Calculated properties

Within PET-OMAD-S (machine-learned potential), Hf₃Nb₂CN₄ (R3̄m, rhombohedral) is found to have a single-crystal elastic constant C44 of 186.9 GPa, a Poisson's ratio ν_H in the Hill approximation of 0.256, an aggregate compressional wave velocity V_P of 6.271 km/s, a polycrystalline transverse sound velocity of 3.591 km/s and a Debye temperature from elastic wave velocities of 531.1 K.
CdZnO₂ (P3m1, trigonal) was studied in PET-OMAD-S (machine-learned potential), where its single-crystal elastic constant C44 equals 20.51 GPa, its Poisson's ratio ν_H in the Hill approximation equals 0.394, its aggregate compressional wave velocity V_P equals 4.907 km/s, its polycrystalline transverse sound velocity equals 2.054 km/s and its Debye temperature from elastic wave velocities equals 288.0 K.
Within PBE, rock-salt tantalum nitride is found to have a single-crystal elastic constant C44 of 55.97 GPa, a Poisson's ratio ν_H in the Hill approximation of 0.345, an aggregate compressional wave velocity V_P of 5.685 km/s, a polycrystalline transverse sound velocity of 2.763 km/s and a Debye temperature from elastic wave velocities of 418.1 K.
BiSb3Se3Te3 (R3m) was studied in SevenNet-0+D3(BJ) (machine-learned potential), where its single-crystal elastic constant C44 equals 12.24 GPa and its Poisson's ratio ν_H in the Hill approximation equals 0.372.
Li₄AgInSn₂ (R3̄m, rhombohedral) was studied in PET-OMat-S (machine-learned potential), where its single-crystal elastic constant C44 equals 12.19 GPa.
bct indium was studied in PBE, where its single-crystal elastic constant C44 equals 9.42 GPa. As measured, it has a C44 of 6.55 GPa (single crystal, 293 K).
Hg₂STe (P4̄m2, tetragonal) (at the lattice parameters of Cd₂STe) was studied in Stillinger-Weber (force field), where its single-crystal elastic constant C44 equals 22.22 GPa, its Poisson's ratio ν_H in the Hill approximation equals 0.354, its aggregate compressional wave velocity V_P equals 3.010 km/s, its polycrystalline transverse sound velocity equals 1.429 km/s and its Debye temperature from elastic wave velocities equals 155.6 K.
PbSc₂B₂O₇ (R32, rhombohedral) was studied in MACE-MPA-0 (machine-learned potential), where its single-crystal elastic constant C44 equals 8.87 GPa, its Poisson's ratio ν_H in the Hill approximation equals 0.390, its aggregate compressional wave velocity V_P equals 5.203 km/s, its polycrystalline transverse sound velocity equals 2.214 km/s and its Debye temperature from elastic wave velocities equals 288.7 K.
Within bond-order (force field), wurtzite cadmium telluride (P6₃mc, hexagonal) (initial space group Cmc21) is found to have a single-crystal elastic constant C44 of 14.07 GPa, an energy relative to wurtzite of 0.00 meV/atom, a Poisson's ratio ν_H in the Hill approximation of 0.313, an aggregate compressional wave velocity V_P of 3.152 km/s, a polycrystalline transverse sound velocity of 1.643 km/s and a Debye temperature from elastic wave velocities of 168.8 K. When CdTe (sphalerite, F-43m) is measured, the Debye temperature is 163 K (0 K). When CdTe (zincblende, F-43m) is measured, the Poisson's ratio is 0.41, the longitudinal speed of sound is 3.4 km/s (300 K) and the transverse speed of sound is 1.7 km/s (300 K).
Hf₂N₂S (P6₃/mmc, hexagonal) was studied in PET-MAD-S 1.6 (machine-learned potential), where its single-crystal elastic constant C44 equals 57.85 GPa, its Poisson's ratio ν_H in the Hill approximation equals 0.337, its aggregate compressional wave velocity V_P equals 5.076 km/s, its polycrystalline transverse sound velocity equals 2.519 km/s and its Debye temperature from elastic wave velocities equals 347.7 K.
InGaNAs (P3m1, trigonal) was studied in PET-MAD-S 1.6 (machine-learned potential), where its single-crystal elastic constant C44 equals 22.26 GPa, its Poisson's ratio ν_H in the Hill approximation equals 0.373, its aggregate compressional wave velocity V_P equals 4.196 km/s, its polycrystalline transverse sound velocity equals 1.890 km/s and its Debye temperature from elastic wave velocities equals 238.2 K.
Within r²SCAN, ThFe₄Al₈ (I4/mmm, tetragonal) (remark: doubtful) is found to have a single-crystal elastic constant C44 of 67.55 GPa, a Poisson's ratio ν_H in the Hill approximation of 0.202, an aggregate compressional wave velocity V_P of 6.377 km/s, a polycrystalline transverse sound velocity of 3.896 km/s and a Debye temperature from elastic wave velocities of 519.5 K.
Within PET-OMAD-S (machine-learned potential), TiVMoN₃ (P3m1, trigonal) is found to have a single-crystal elastic constant C44 of 157.2 GPa.
Within PET-OMat-S (machine-learned potential), MgCoO2 (P4/mmm) is found to have a single-crystal elastic constant C44 of 2.79 GPa and a Poisson's ratio ν_H in the Hill approximation of 0.332.
TiCoAgAl (P4mm, tetragonal) was studied in EAM (force field) (remark: doubtful: it relaxed to a cell whose proportions differ from the given one's by over 8%), where its single-crystal elastic constant C44 equals 48.40 GPa, its Poisson's ratio ν_H in the Hill approximation equals 0.345, its aggregate compressional wave velocity V_P equals 4.974 km/s, its polycrystalline transverse sound velocity equals 2.417 km/s and its Debye temperature from elastic wave velocities equals 322.6 K.
Within CHGNet 0.3.0 (machine-learned potential), Mn₃SO₆ (R3̄, rhombohedral) (remark: not the ground state) is found to have a single-crystal elastic constant C44 of 41.75 GPa, a Poisson's ratio ν_H in the Hill approximation of 0.402, an aggregate compressional wave velocity V_P of 7.769 km/s, a polycrystalline transverse sound velocity of 3.140 km/s and a Debye temperature from elastic wave velocities of 475.3 K.
Within optB88-vdW, L12 MnNi₃ (Pm3̄m, cubic) is found to have a single-crystal elastic constant C44 of 138.8 GPa and a maximum spin magnetic moment on a single atom of 3.169 μ_B. As measured, it has an ordered moment of 3.18 μB (for Mn, ordered alloy, average Mn moment).
HgZn₅S₃Se₃ (P3m1, trigonal) was studied in MACE-MPA-0 (machine-learned potential), where its single-crystal elastic constant C44 equals 22.35 GPa, its Poisson's ratio ν_H in the Hill approximation equals 0.307, its aggregate compressional wave velocity V_P equals 4.235 km/s, its polycrystalline transverse sound velocity equals 2.233 km/s and its Debye temperature from elastic wave velocities equals 261.1 K.
Within MACE-MPA-0 (machine-learned potential), Ga₂Al₂AsSb₃ (R3m, rhombohedral) is found to have a single-crystal elastic constant C44 of 22.91 GPa.
Al₃P₂As (P3m1, trigonal) was studied in MACE-MPA-0 (machine-learned potential), where its single-crystal elastic constant C44 equals 36.34 GPa.
Within PET-MAD-S 1.6 (machine-learned potential), CdZnTe₂ (R3m, rhombohedral) is found to have a single-crystal elastic constant C44 of 16.11 GPa, a Poisson's ratio ν_H in the Hill approximation of 0.309, an aggregate compressional wave velocity V_P of 3.424 km/s, a polycrystalline transverse sound velocity of 1.801 km/s and a Debye temperature from elastic wave velocities of 189.3 K.
In2PSb (P3m1) was studied in LDA (remark: doubtful), where its single-crystal elastic constant C44 equals 20.62 GPa, its Poisson's ratio ν_H in the Hill approximation equals 0.306, its estimated Vickers hardness (empirical correlation) equals 3.697 GPa, its aggregate compressional wave velocity V_P equals 4.013 km/s, its polycrystalline transverse sound velocity equals 2.120 km/s and its Debye temperature from elastic wave velocities equals 229.3 K.
BaSc₂Si₂O₈ (P3̄c1, trigonal) was studied in MACE-MPA-0 (machine-learned potential), where its single-crystal elastic constant C44 equals 21.69 GPa, its Poisson's ratio ν_H in the Hill approximation equals 0.333, its aggregate compressional wave velocity V_P equals 5.689 km/s, its polycrystalline transverse sound velocity equals 2.847 km/s and its Debye temperature from elastic wave velocities equals 368.9 K.
Within MACE-MPA-0 (machine-learned potential), ScGaN₂ (P3m1, trigonal) is found to have a single-crystal elastic constant C44 of 34.98 GPa, a Poisson's ratio ν_H in the Hill approximation of 0.321, an aggregate compressional wave velocity V_P of 5.988 km/s, a polycrystalline transverse sound velocity of 3.075 km/s and a Debye temperature from elastic wave velocities of 435.1 K.
CuZnS₂ (P3m1, trigonal) was studied in PET-MAD-S 1.6 (machine-learned potential), where its single-crystal elastic constant C44 equals 21.31 GPa.
Within PET-OMAD-S (machine-learned potential), zinc silicon nitride (P3m1, trigonal) is found to have a single-crystal elastic constant C44 of 72.52 GPa, a Poisson's ratio ν_H in the Hill approximation of 0.280, an aggregate compressional wave velocity V_P of 7.982 km/s, a polycrystalline transverse sound velocity of 4.414 km/s and a Debye temperature from elastic wave velocities of 669.5 K.
Al₃NAs₂ (I4̄m2, tetragonal) was studied in SevenNet-l3i5 (machine-learned potential) (remark: doubtful: it relaxed to a cell whose proportions differ from the given one's by over 8%), where its single-crystal elastic constant C44 equals 40.63 GPa, its Poisson's ratio ν_H in the Hill approximation equals 0.333, its estimated Vickers hardness (empirical correlation) equals 4.673 GPa, its aggregate compressional wave velocity V_P equals 5.767 km/s, its polycrystalline transverse sound velocity equals 2.887 km/s and its Debye temperature from elastic wave velocities equals 366.2 K.
Li3Ag (Fm-3m) was studied in vdW-DF2, where its single-crystal elastic constant C44 equals 24.54 GPa and its Poisson's ratio ν_H in the Hill approximation equals 0.371.
Within rSCAN, fcc ruthenium is found to have a single-crystal elastic constant C44 of 253.9 GPa, a Poisson's ratio ν_H in the Hill approximation of 0.257, an aggregate compressional wave velocity V_P of 6.906 km/s, a polycrystalline transverse sound velocity of 3.947 km/s and a Debye temperature from elastic wave velocities of 547.4 K. In experiments on Ru (P63/mmc), the longitudinal speed of sound is 6530 m/s and the Debye temperature is 600 K (0 K). In experiments on Ru (hcp, P63/mmc), the Poisson's ratio is 0.25 (298 K, annealed) and the transverse speed of sound is 3740 m/s, or 3.74 km/s.
Within PET-OMat-S (machine-learned potential), InBP₂ (P4̄m2, tetragonal) is found to have a single-crystal elastic constant C44 of 68.63 GPa, a Poisson's ratio ν_H in the Hill approximation of 0.282, an estimated Vickers hardness (empirical correlation) of 7.124 GPa, an aggregate compressional wave velocity V_P of 5.999 km/s, a polycrystalline transverse sound velocity of 3.306 km/s and a Debye temperature from elastic wave velocities of 418.3 K.
Within PET-MAD-S 1.6 (machine-learned potential), In3PSb2 (I-4m2) is found to have a single-crystal elastic constant C44 of 31.38 GPa, a Poisson's ratio ν_H in the Hill approximation of 0.294, an estimated Vickers hardness (empirical correlation) of 3.542 GPa, an aggregate compressional wave velocity V_P of 3.851 km/s, a polycrystalline transverse sound velocity of 2.081 km/s and a Debye temperature from elastic wave velocities of 218.7 K.
FeCoNi (P3m1, trigonal) was studied in MEAM (force field), where its single-crystal elastic constant C44 equals 65.64 GPa.